Q: What does r2SCAN+U give for Mo3HfAlO8 (P6_3mc)?
A: The mass density is 6.62 g/cc and the energy relative to competing phases is 82 meV atom⁻¹.

Q: What does DFT (r2SCAN) give for BiAgS2 (C2/c)?
A: The mass density is 6.98 g/cc, the energy relative to competing phases is 41 meV atom⁻¹ and the E_coh per atom is 3.04 eV per atom.
Measurements on BiAgS2 (matildite, P-3m1) find a density of 6.9 g/cm³ (measured density).

Q: What does DFT (r2SCAN) give for AlZr2N (P6_3/mmc)?
A: The mass density is 5.65 g/cc, the energy relative to competing phases is 57 meV atom⁻¹, the E_coh per atom is 6.14 eV per atom and the N(E_F) is 0.37 per eV per atom.

Q: What does DFT (r2SCAN) give for WTiScC3 (P3m1)?
A: The mass density is 7.99 g/cc, the energy relative to competing phases is 61 meV atom⁻¹, the E_coh per atom is 7.18 eV per atom and the N(E_F) is 0.32 per eV per atom.

Q: What does DFT (r2SCAN) give for LiSc2Cu (F-43m)?
A: The mass density is 3.83 g/cc, the energy relative to competing phases is 324 meV atom⁻¹, the E_coh per atom is 3.21 eV per atom and the N(E_F) is 0.15 per eV per atom.

Task: estimate the DFT (r2SCAN) result for Ga4Pb2SiO10 (Fdd2).
Answer: mass density 5.25 g/cc, energy relative to competing phases 64 meV atom⁻¹ and E_coh per atom 4.96 eV per atom

Task: estimate the DFT (r2SCAN) result for Mn3GeAs4 (I-42m).
Answer: mass density 4.72 g/cc, energy relative to competing phases 176 meV atom⁻¹, E_coh per atom 3.30 eV per atom and N(E_F) 0.25 per eV per atom

Task: estimate the DFT (r2SCAN) result for BiMn3 (Cmcm).
Answer: mass density 8.09 g/cc, energy relative to competing phases 35 meV atom⁻¹, E_coh per atom 2.98 eV per atom and N(E_F) 0.59 per eV per atom

Q: What does DFT (r2SCAN) give for NaB5C10N5 (Cm)?
A: The mass density is 2.16 g/cc, the energy relative to competing phases is 25 meV atom⁻¹, the E_coh per atom is 6.92 eV per atom and the N(E_F) is 0.10 per eV per atom.

Q: What does DFT (r2SCAN) give for Al5Zn2Cu5 (R-3m)?
A: The mass density is 5.72 g/cc, the energy relative to competing phases is 34 meV atom⁻¹, the E_coh per atom is 3.54 eV per atom and the N(E_F) is 0.25 per eV per atom.

Task: estimate the DFT (r2SCAN) result for VSi2 (F222).
Answer: mass density 4.75 g/cc, energy relative to competing phases 9 meV atom⁻¹, E_coh per atom 5.12 eV per atom and N(E_F) 0.44 per eV per atom
When VSi2 (C40, P6222) is measured, the density is 4.62 g/cm³.

Task: estimate the r2SCAN+rVV10 result for Sb8Se3S9 (P-1).
Answer: mass density 4.91 g/cc, energy relative to competing phases 4 meV atom⁻¹ and E_coh per atom 3.22 eV per atom